{"formula": "tau-MnAl", "sg": "P4/mmm, no. 123", "case": "ε_[100] = -0.5%, uniaxial", "xc": "HISS", "total magnetic moment per atom [μB/atom]": 2.04}